Computed values

formula & symmetry & case & theory & result \\
\hline
Y3Rh2Sn & P4/mmm & 119Sn Mössbauer spectrum & r2SCAN meta-GGA & isomeric shift of Sn referred to CaSnO$_3$ or SnO$_2$ 2.05 mm/s; quadrupole splitting (QS) at the Sn site 1.43 mm/s; electric field gradient V$_{zz}$ at Sn -17.2 ×10²¹ V/m²; EFG asymmetry (Sn) 0.00 \\
hexagonal GdAuSn & P6$_3$mc, hexagonal & - & r2SCAN meta-GGA & 5d-projected local density of states at the Fermi level per eV per gadolinium atom 0.21; 4f-projected local density of states at the Fermi level per eV per gadolinium atom 0.015; 5d-projected local density of states at the Fermi level per eV per gold atom 0.029; 5s-projected local density of states at the Fermi level per eV per tin atom 0.003; 5p-projected local density of states at the Fermi level per eV per tin atom 0.074 \\
hexagonal Pt$_2$Zn$_3$Ge$_2$ & P6$_3$/mmc, hexagonal & - & r2SCAN meta-GGA & per-atom electron population of the occupied Pt(5d) states 9.1; Pt 5d-band center vs. E$_F$ (occupied states) -3.98 eV; per-atom electron population of the occupied Zn(3d) states 10; Zn 3d-band center vs. E$_F$ (occupied states) -7.69 eV; per-atom electron population of the occupied Ge(4s) states 1.6; Ge 4s-band center vs. E$_F$ (occupied states) -8.55 eV \\
rhombohedral Au$_2$GeTe & R$\bar{3}$m, rhombohedral & - & HSE06 hybrid DFT & calculated VBM–CBM gap 0.0 eV \\
monoclinic bismuth oxysulphide & C2/c, monoclinic & - & r2SCAN shifted to the HSE06 gap + spin-orbit coupling & real part of the refractive index for E ∥ b at 589 nm 3.14; RI at 589 nm (close to the ab-plane normal) 3.52; n (λ = 589 nm, E at 3° to a) 4.21 \\
monoclinic Sr$_2$HfZrAs$_4$ & P2/m, monoclinic & - & r2SCAN meta-GGA & elastic stiffness C46 20.8 GPa \\
La6Co2Cu & Immm & - & r2SCAN meta-GGA & density of states at the Fermi level 0.79 per eV per atom \\
Pb2Hg4O(NO3)6 & Fd-3m & - & r2SCAN meta-GGA & ΔE$_{hull}$ 0.0 meV/atom; cohesive energy E$_c$ 3.43 eV per atom; crystallographic density D$_x$ 5.69 g cm⁻³; SOC-corrected formation energy -0.494 eV per atom \\